Compound	Symmetry	Theory	Formation energy from the elements [eV/atom]
NaC10NF14	P-1	r²SCAN+rVV10	-1.23
CaPd3 intermetallic	I4/mmm	r2SCAN	-0.51
C16H14O6	P-1	r²SCAN+rVV10	-0.30
copper chromium fluoride Cu3CrF8	C2	r²SCAN+U	-2.07
C15H12N2O2	Cc	r²SCAN+rVV10	-0.06
Rb2AgVTe4	Fddd	r²SCAN+rVV10	-0.71
La10RuAl3 intermetallic	P63/mmc	r2SCAN	-0.24
LaMgAg4Al2 intermetallic	R-3m	r2SCAN	-0.22
manganese palladium telluride Mn2PdTe4	Fd-3m	r²SCAN+rVV10	-0.40
Sc6PSe3S2	C2/m	r2SCAN	-1.95
V2ZnC MAX phase	-	r2SCAN	-0.43
strontium yttrium telluride SrY5Te6	C2/m	r²SCAN+rVV10	-1.61
thallium barium rhodium oxide TlBa3RhO6	R-3c	r2SCAN	-2.10
calcium yttrium manganese silicide CaY3Mn4Si4	P4mm	r2SCAN	-0.61
Ag3Au12In intermetallic	P-6m2	r2SCAN	-0.07
Y7BiP5	Cmcm	r²SCAN+rVV10	-1.66